First-principles data

* tetragonal Ag₂CuSiTe₄ in I-42m: PBEsol volume per atom 27.8 Å³ per atom
* cubic Ca₃GaO in Pm-3m: AM05 volume per atom 21.4 Å³ per atom
* CaYRh2 in Cmmm: r2SCAN volume per atom 19.8 Å³ per atom
* orthorhombic CsLi₂Sb in Pmmn: r2SCAN volume per atom 32.1 Å³ per atom
* monoclinic SrTiF₅ in C2/c: LDA volume per atom 15.3 Å³ per atom
* tetragonal Cs₂MoF₅ in P4/mmm: LDA (remark: not the ground state) volume per atom 20.2 Å³ per atom
* L12 trinickel aluminide, -1% uniaxial strain along [001]: vdW-DF2 volume per atom 12.0 Å³ per atom
* hexagonal La₂AgZn₃ in P-6m2: HISS+SOC (remark: doubtful: it relaxed to a cell whose proportions differ from the given one's by over 8%) volume per atom 24.2 Å³ per atom